Simulation summary

compound	space group	system	method	remark	result
Hf4TiC2N3	R3m	+0.75% uniaxial strain along [0001]	PET-MAD-S 1.6 (machine-learned potential)	-	E_strain 0.670 meV per atom; stress along the uniaxial loading direction (positive for tension) 2.546 GPa
Mn2SiGe	P21	+2.25% shear strain between [100] and [010]	MACE-MPA-0 (machine-learned potential)	-	E_strain 1.888 meV per atom; τ_shear 2.139 GPa
Ag-Zn-Sn compound Ag₆ZnSn	Pmm2	under biaxial strain of -2.4% in the (100) plane	GGA-PBEsol	doubtful	E_strain 11.92 meV per atom
4H-zinc(II) sulfide	-	under biaxial strain of +1.6% in the (101̄0) plane	PET-OMat-S+D3(BJ) (machine-learned potential)	-	E_strain 4.071 meV per atom; average in-plane stress (tensile positive) 2.107 GPa
GeSi₁₂Sn	R3m	under biaxial strain of +1.5% in the (0001) plane	GGA-PBEsol	-	E_strain 5.476 meV per atom; average in-plane stress (tensile positive) 2.693 GPa
Al₂As₂In₃Sb₃	Imm2	under biaxial strain of -2.25% in the (001) plane	MACE-MPA-0 (machine-learned potential)	-	E_strain 5.559 meV per atom; average in-plane stress (tensile positive) -1.300 GPa
Mg₃Zn₅O₈ (magnesium zinc oxide)	Cm	under biaxial strain of -0.75% in the (100) plane	rigid-ion Morse (force field)	-	E_strain 0.721 meV per atom; average in-plane stress (tensile positive) -1.306 GPa
Ba2LaAg3O6	P4/mmm	+4.5% biaxial strain in the (110) plane	SevenNet-0 (machine-learned potential)	-	E_strain 23.16 meV per atom; average in-plane stress (tensile positive) 4.370 GPa
Ge₃SiSn₂	Cm	ε_[010] = +1%, uniaxial	PET-OMAD-S (machine-learned potential)	-	E_strain 0.562 meV per atom; stress along the uniaxial loading direction (positive for tension) 0.694 GPa
vacancy-ordered double perovskite cesium hexaiodoplatinate(IV)	-	(001)-plane biaxial strain: +2.4%, cell clamped out of plane	SevenNet-l3i5+D3(BJ) (machine-learned potential)	-	E_strain 3.751 meV per atom; average in-plane stress (tensile positive) 0.576 GPa
β-tridymite silicon(IV) oxide	-	ε_[11̄00] = -3%, uniaxial	DFT-LDA	-	E_strain 6.904 meV per atom; stress along the uniaxial loading direction (positive for tension) -4.275 GPa
Ge₂Si	C2/m	(001)-plane biaxial strain: +1%, cell clamped out of plane	PET-MAD-S 1.6 (machine-learned potential)	-	E_strain 2.313 meV per atom; average in-plane stress (tensile positive) 1.646 GPa